## MgGeTe2 in No. 186
r²SCAN results
theoretical band gap: 1.23 eV

## Pb2SnBr6 in R-3m, at 4 GPa
rSCAN results
theoretical band gap: 2.24 eV

## TiAuIn in F-43m
WC results
lowest Γ-point phonon frequency excluding acoustic modes (imaginary reported as negative): 168.2 cm^-1

## Na2ScSbSe4 in No. 10
r²SCAN results
length of lattice vector a: 7.044 angstrom
lattice parameter b: 4.021 angstrom
c: 7.280 angstrom
D_calc: 4.487 g/cm³
mean nearest-neighbor separation: 2.826 angstrom
angle between the a and c axes of the conventional cell: 108.5 deg

## Ba3SrTa2O9 in No. 164, -1% biaxial strain in the (0001) plane
rVV10 results
theoretical band gap: 3.53 eV

## Y2CN2O2 in P63/mmc
HSE06 results
theoretical band gap: 5.18 eV

## MgO in No. 136
PET-OMAD-S (machine-learned potential) results
orientation-averaged phonon thermal conductivity at room temperature: 68.47 W/(m·K)
phonon thermal conductivity perpendicular to the c-axis at room temperature: 61.51 W/(m·K)
lattice thermal conductivity parallel to c (300 K): 82.40 W/(m·K)
Tr(κL)/3 at room temperature with zero isotopic mass variance: 73.99 W/(m·K)
experiment: MgO (Fm-3m): thermal conductivity 34.3 W/(m K) (ceramic, 293 K, 3-7% porosity), thermal conductivity 37.7 W/(m K) (298 K); MgO (cubic, Fm-3m): thermal conductivity 36 W/(m K)

## TaMoS3Te in No. 156
rVV10 results
cell volume per atom: 21.0 A^3/atom

## Ba2MgS3 in P-3m1
r²SCAN results
electron band mass: 0.46 m0

## SrO3 in No. 41, +3% shear strain between [100] and [010]
r²SCAN results
remark: without LO-TO splitting
maximum zone-center phonon frequency (no LO-TO splitting): 918 cm^-1

## Ir4Ga3Ge in P4/mmm
vdW-DF-C09 results
near-Fermi-level density of states (DOS, window half-width ≈ 0.2 eV): 0.326 states/eV per atom

## InNi2Sn in No. 123, on the lattice of PdNi2Sn
AM05 results
theoretical band gap: 0.00 eV

## Ge5C in P21, +4.5% uniaxial strain along [010]
HSE06 results
near-Fermi-level density of states (DOS, window half-width ≈ 0.4 eV): 0.080 states/eV per atom
stress along the uniaxial loading direction (positive for tension): 3.090 GPa

## LaYV2O8 in I-4m2, at 9 GPa
r²SCAN results
volumetric change: -6.015 %

## Sc3ZrSb2 in No. 115
PET-MAD-S 1.6 (machine-learned potential) results
bulk modulus B: 74 GPa

## CdPb3S3Se in No. 47
PET-OMAD-S (machine-learned potential) results
cell volume per atom: 24.9 A^3/atom